Calculated properties

[r2SCAN+rVV10] a-SiO2 with a surface OH coverage of 4.1 per nm², reaction O-H* + MoOF4 → O-MoOF3* + HF at a full inhibitor layer of bis(dimethylamino)dimethylsilane (bound by SiMe2(NMe2)2 + H* → SiC4H12N* + C2H7N; 2.1 per nm²), simulation cell cross-section 1.45 nm² (remark: not checked against measurements; one patch of a glass that a learned potential made; the slab has a lower form): TS energy relative to separated reactants = 0.02 eV, ΔE‡ (from the adsorbed state) = 1.13 eV, ETS(inhibited) − ETS(uninhibited), each at its best site = 0.61 eV, adsorbed-product state energy with respect to the isolated reactants = -0.17 eV, reaction energy to the fully separated products, referenced to the separated reactants = 0.04 eV